DFT results

Within r2SCAN, He at a vacancy trap on the Al sublattice of tetragonal Al$_3$Ti (I4/mmm, tetragonal) (lowest-energy Al site, He coordinated by 4 Ti and 8 Al) is found to have an energy quantum of the softest of the three localised helium vibrations with the host held fixed of 33 meV, a He LVM energy (middle of 3 modes, fixed host) of 33 meV and a vibrational quantum hν of He in a rigid host (stiffest of three modes) of 52 meV.
the 4H-SiC(000$\bar{1}$) slab whose top C atoms each carry one H, after adsorbing 6.1 HF per nm² (periodic surface cell, 0.98 nm² in area) was studied in r2SCAN+rVV10 (remark: a rebuilt layer, which a real surface needn't reach; on the hexagonally stacked one of this polytype's two terraces), where its average Bader charge before modification on lifted surface Si bonded to 3 added F equals 2.91 e, its mean Bader charge after the modification, lifted surface Si bonded to 3 F of the added atoms equals 3.27 e, its mean interatomic distance r(Si–C) in the unmodified structure for back bonds that remain intact when surface Si binds 3 added F and is lifted equals 1.873 Å and its Si–C bond length following modification, averaged over the intact back bonds of raised surface Si bonded to 3 added F equals 1.827 Å.
a short-circuited capacitor of tetragonal P42/nmc ZrO$_2$(100) with N-terminated TiN(111) electrodes (8-cation-plane film at the polar phase's lattice, pseudocubic indices, 4-fold axis in-plane ∥ the polar phase's long axis, rock-salt TiN strained to fit the film, abrupt single-domain) was studied in PBEsol on r2SCAN+rVV10 geometries (remark: the same calculation in HSE06 missed its lab check; an electrode reconstructed), where its conduction band offset from the electrode Fermi level, mean of both interfaces equals 1.56 eV and its hole injection barrier averaged over the top and bottom electrodes equals 2.47 eV.
An ordered monolayer of the carboxylic acid C13H26O2 (R-COOH → RCOO* + ½ H2, R = dodecyl) on bare CoSi2(111), ending in a Si-Co-Si trilayer (Γ = 4.1 molecules nm⁻², 2/cell) was studied in r2SCAN+rVV10 on rev-vdW-DF2 geometries (remark: this kind of calculation missed its lab check; such changes were mostly too negative), where its ΔΦ equals -2.85 eV.
Within PBEsol, the band of the rock of CH3 bonded to Si (the highest in wavenumber of 3 such; 3 modes per cell) at the reacting site before the step O-SiMe3* + ZrCl4 → O-ZrCl3* + SiMe3Cl (earlier: SiMe3(NMe2) binds at O-H and loses NMe2 as HNMe2) on Q³ α-cristobalite SiO$_2$(101) surface (4.9 SiOH nm⁻²) (computational cell 1.6 nm² in area) (remark: such values missed their lab check in r2SCAN+rVV10) is found to have an intensity-weighted mean harmonic frequency of 830 cm⁻¹.
the gas-phase abstraction SiH(CH3)3 + NH2 → Si(CH3)3 + NH3 was studied in PBE0-D3(BJ)//ωB97X-D3(BJ), where its heat of reaction ΔH at 298 K equals -59.9 kJ/mol.
Within ωB97X-D3(BJ), the gas-phase reaction Hf(MeCp)2(CH3)2 + Si(OH)2(OSiH3)2 → Hf(OSi(OH)(OSiH3)2)(MeCp)2(CH3) + CH4 (second reactant: a molecular model of a geminal silanol; surface modeled: silica) is found to have a ΔS$_r$(T = 298 K, P = 1 bar) of -69.9 J/(mol K) and a zero-point energy correction to the reaction enthalpy of 2.9 kJ/mol.
An F atom (in F5Mo; bonded to Mo, and to Zn of the surface; F-Mo 2.09 Å, F-surface Zn 1.91 Å) of reacted MoF6 (split into F5MoO (with O from the slab, on Zn) and F (on Zn)) on wurtzite ZnO(10$\bar{1}$0) fluorinated to 11.9 F/nm² (adsorbed at a surface density of 0.75 × 10¹⁴ per cm²) was studied in PBEsol ΔSCF on r2SCAN+rVV10 geometries (remark: its lab check passed, but had no case like this; the surface is metastable, as it has a lower form; other products may be lower), where its F 1s core ionization energy (relative to the vacuum level of the surface with no adsorbate, calibrated using one experimental peak) equals 691.26 eV.